Calculated properties

Compound  Symmetry  Functional  Remark  Top optical phonon [cm-1]
Hf₃RhCo₂  P4/mmm, No. 123  SevenNet-l3i5 (machine-learned potential)  without LO-TO splitting  154
CrPtNi3  C2/m  MACE-MPA-0 (machine-learned potential)  without LO-TO splitting  227
Co₂AgSn₄  R-3m, No. 166  PET-OMat-S (machine-learned potential)  without LO-TO splitting  196
Pb₃CdS₂Se₂  R-3m, No. 166  PET-OMat-S (machine-learned potential)  without LO-TO splitting  222
Ba₂MgF₆  I4/mmm, No. 139  SevenNet-0 (machine-learned potential)  without LO-TO splitting  522
ordered HgSe₀.₆Te₀.₄  Imm2, No. 44  Stillinger-Weber (force field)  without LO-TO splitting  210
Co₂PdNi  P-6m2, No. 187  SevenNet-0 (machine-learned potential)  without LO-TO splitting  303
RhPt₂Pd₈  C2/m, No. 12  PET-OMat-S (machine-learned potential)  without LO-TO splitting  201
K₂SCl₄Br₂  I4/m, No. 87  SevenNet-l3i5 (machine-learned potential)  without LO-TO splitting  267
Zr2Pt2GaSb  I-42d  PET-OMAD-S (machine-learned potential)  without LO-TO splitting  232
GaAlSSe₂  Cc, No. 9  PET-OMAD-S (machine-learned potential)  without LO-TO splitting  467
Mn₅ZnGa₂  I4/mmm, No. 139  PBEsol  doubtful; without LO-TO splitting  276
Co₂CuAl₂  I4/mmm, No. 139  MACE-MPA-0 (machine-learned potential)  doubtful: it relaxed to a cell whose proportions differ from the given one's by over 8%; without LO-TO splitting  294
La₃Ir₃Ga₂  Cmcm, No. 63  PET-OMat-S (machine-learned potential)  without LO-TO splitting  187
Ti₃Mo₂Pt  Cmmm, No. 65  PBEsol  without LO-TO splitting  324
RaWF₆  R-3m, No. 166  PBEsol  doubtful: it relaxed to a cell whose proportions differ from the given one's by over 8%; without LO-TO splitting  613
Zr₈N₂O  C2/m, No. 12  MACE-MPA-0 (machine-learned potential)  without LO-TO splitting  467
ScTi₂N₂  Immm, No. 71  PBEsol  without LO-TO splitting  585
HfTiInN  P-3m1, No. 164  PBEsol  without LO-TO splitting  571
Cu2AlTeSe2  Cmc21  MACE-MPA-0 (machine-learned potential)  without LO-TO splitting  325
Cs₂Al₂P₂S  C2/m, No. 12  SevenNet-l3i5 (machine-learned potential)  without LO-TO splitting  391
HfTiGe  I4/mmm, No. 139  PBEsol  without LO-TO splitting  322
In₂SnSe  I-42d, No. 122  PET-OMat-S+D3(BJ) (machine-learned potential)  without LO-TO splitting  187
Fr2KAlCl6  Fm-3m  PBEsol  without LO-TO splitting  342